Formula; Symmetry; Theory; Remark; Result
orthorhombic La4Ga2Al4SnGe; Imm2, orthorhombic; DFT-HSE06; -; theoretical bandgap energy 0.0 eV
MgB2SeS3; Cm; DFT-r2SCAN; -; "crystal density 2.874 g/cm3; average nearest-neighbour interatomic distance 2.039 Å; a 9.722 Å; lattice constant b 5.273 Å; c-axis length 6.847 Å; angle β between the conventional lattice vectors a and c 133.3 °"
tetragonal CuMgZnAlS4; I-4, tetragonal; PET-MAD-S 1.6 (machine-learned potential); -; incompressibility 73 GPa
monoclinic Cd2AsP3; C2, monoclinic; DFT-PBEsol; doubtful; static dielectric constant ε_0 17